First-principles data

HISS+SOC predicts that the (001) surface of LiMgCl2Br in P21/m (9.0 Å film) has an ionization potential of 8.92 eV.
rVV10 predicts that a free-standing 2D crystal of TeAsCl in #156 (1 layer) (remark: doubtful) has an ionization potential of 5.57 eV.
DFT-HSE06 gives the (11-20) surface of NdAlH6 in R-3m (6.3 Å film) (remark: doubtful: this k-mesh is coarse for a metal) an ionization potential of 6.17 eV.
DFT-r2SCAN predicts that a slab model of the (11-20) surface of MgTi3O6 (about 8 Å thick (on the ordered crystal's own axes)) has an ionization potential of 4.13 eV.
DFT (LDA) predicts that the (100) face of SrZnO2 (strontium zinc oxide) in #62 (5.8 Å film) has an ionization potential of 4.95 eV.
DFT-HSE06 predicts that the (110) surface of Rb2Pt3S4 in Fmmm (5.5 Å film) has an ionization potential of 3.69 eV.
DFT-r2SCAN gives a free-standing 2D crystal of Zr4SnSe10 an ionization potential of 6.11 eV.
N12 gives the Na4GaI5(100) surface in #12 (13.1 Å film) an ionization potential of 4.84 eV.
DFT-r2SCAN gives the CdInSbSe(11-20) surface in #160 (11.2 Å film) an ionization potential of 5.20 eV.
PBEsol+D3 gives a free-standing 2D crystal of Bi2Sb4SeTe8 in #8 (1 layer) (remark: doubtful) an ionization potential of 5.02 eV.
rVV10 gives a free-standing 2D crystal of SbSeCl in #156 (2 layers) (remark: doubtful) an ionization potential of 5.25 eV.
DFT-HSE06 gives the (100) surface of CdZn2SSe2 in I-4m2 (4.0 Å film) an ionization potential of 6.15 eV.
DFT-PBEsol predicts that the MgLa2MnO6(11-20) surface in #148 (11.0 Å film) has an ionization potential of 5.45 eV.
r2SCAN+D3(BJ) gives the SrCu2Se2(11-20) surface in #164 (8.2 Å film) an ionization potential of 3.74 eV.
DFT (LDA) gives the RbBeCl3(010) surface in #36 (13.7 Å film) an ionization potential of 6.73 eV.
DFT-HSE06 predicts that the (100) surface of Hg3Zn2Te5 in I-4m2 (8.9 Å film) has an ionization potential of 5.41 eV.